Calculated properties

reaction of Rh(CH3O)Cl2 with CH3OH to form Rh(CH3O)2Cl and HCl in the gas phase
functional: ωB97X-D3(BJ)
R_Rh–Cl (reacting bond in reactant 1): 2.18 Å
Mayer bond order of the reacting Rh-Cl bond in the first reactant: 1.01
Hirshfeld atomic charge on rhodium in reactant 1: 0.48 e
second reactant's reacting H–O bond length: 0.96 Å
Mayer bond order of the reacting H-O bond in the second reactant: 0.98